DFT results

Formula, System, Theory, Remark, Quadrupole coupling C_Q of ¹⁷O [MHz], Field-gradient asymmetry η
glassy InGaZnO4, "O atom (bonded to 2 Ga and 1 Zn; 2.88 Å from the defect) at an O vacancy (charge 0; the missing O was bonded to 2 Ga and 1 Zn; nearest metals Ga at 2.3 Å, Zn at 2.7 Å, Ga at 3.1 Å, Ga at 3.2 Å and Zn at 3.5 Å)", DFT (r2SCAN), such values missed their lab check; a learned potential made the glass; includes a lasting rearrangement of the glass, 5.45, 0.55